| Crystal | Space group | Method | Remark | Alloy formation enthalpy from the Cmme parent compounds AuBiOS and AuBiOSe [meV atom⁻¹] |
|---|---|---|---|---|
| Au4Bi4O4SeS3 | Imm2 | r²SCAN | - | 1.988 |
| Au4Bi4O4Se3S | Imm2 | SG4 | doubtful: it includes the strain energy of another functional's geometry | 1.981 |